* monoclinic ZnSnMg2O4 (P2/m), at 4 GPa: TM electron band mass 0.43 mₑ
* cubic LiCs2NF6 (Fm-3m): HSE06 frequency of the lowest Γ-point optical mode (negative values denote imaginary frequencies) -433.1 cm-1
* triclinic SnTiMg4O8 (P-1): MACE-MPA-0 (machine-learned potential) V/N 12.6 Å^3/atom
* M'-YTaO4 (P2/c), +2.4% shear strain between [010] and [001]: HSE06+BSE EB of the lowest-lying direct exciton 1.091 eV, excitation energy of the lowest-lying bright excitonic state 5.489 eV, refractive index at 589 nm including excitonic effects 2.184
* NiGeS3 (P-31m): LDA largest local magnetic moment (spin contribution) 0.000 μ_B
* monoclinic InAsO4 (P2_1/c): PBEsol (remark: doubtful: two programs disagree under PBEsol) reciprocal of the direction-averaged inverse hole effective mass 1.627 mₑ
* cubic Rb3SbBr6 (Fm-3m): WC E_f -1.58 eV per atom
* tetragonal CS2 (P4_2/mnm), at 1.5 GPa: r2SCAN+D3(BJ) calculated E_gap 2.65 eV
* CoPd2Zn (P4mm), -0.75% biaxial strain in the (001) plane: r2SCAN V/N 13.5 Å^3/atom
* triclinic GaFe2AgTe4 (P1): BEEF-vdW (remark: not the ground state; doubtful: it includes the strain energy of another functional's geometry) configurational energy (I-42m ordering taken as zero) 5.864 meV/atom
* rhombohedral NiFe3Si4 (R3): SevenNet-l3i5 (machine-learned potential) (remark: without LO-TO splitting) maximum zone-center phonon frequency (no LO-TO splitting) 434 cm-1
* tetragonal Sn2Si5C (I-4): LMBJ calculated direct gap Eg,dir 0.852 eV
* monoclinic In6AuNiCoPd (Pm), -1.5% biaxial strain in the (001) plane: PET-OMat-S (machine-learned potential) V/N 19.7 Å^3/atom
* orthorhombic C5BCl2MnO5 (Fdd2), at 3 GPa: r2SCAN+rVV10 electron band mass 1.92 mₑ
* monoclinic SO3 (P2_1/c), +3% biaxial strain in the (001) plane: r2SCAN+D3(BJ) calculated E_gap 6.02 eV
* triclinic AuCsS2O8 (P-1), on the lattice of RbAuS2O8: evGW0@PBEsol calculated E_gap 5.02 eV
* tetragonal Ag5PO4Te (P4/nmm): BEEF-vdW V/N 17.5 Å^3/atom
* tetragonal Co5Ta4P5 (I-4), at 4 GPa: GLLB-SC calculated direct gap Eg,dir 1.860 eV
* hexagonal InPd2Zn (P6_3/mmc): GAM (remark: doubtful) average DOS within approximately ±0.2 eV of the Fermi level 0.376 states/eV per atom
* Mg2PbGeO4 (Cm): PBEsol electron band mass 1.36 mₑ
* C2H3AgClN (P21/m), at 0.5 GPa: TPSS electron band mass 1.77 mₑ
* trigonal PtZr2S2Se4 (P3m1): r2SCAN+D3(BJ) calculated density 6.006 g/cm³, mean NN distance 2.586 Å, unit-cell edge length a 3.717 Å, c 17.50 Å, ⟨d⟩ from the Pt site to its 6 NNs 2.510 Å
* tetragonal Rh2USi2 (I4/mmm), +3.6% biaxial strain in the (110) plane, other dimensions held: PBEsol+SOC average DOS within approximately ±0.4 eV of the Fermi level 1.400 states/eV per atom, largest local magnetic moment (spin contribution) 1.529 μ_B, maximum absolute site-resolved orbital moment m_orb 2.213 μ_B; vs experimental value: unstrained Rh2USi2 (ThCr2Si2 type, I4/mmm): ordered moment 1.95 μB (for U)
* tetragonal ZnCd4Se5 (I-4), -2.4% biaxial strain in the (001) plane: SevenNet-l3i5+D3(BJ) (machine-learned potential) E_strain 4.002 meV/atom, mean biaxial stress (tension positive) -0.987 GPa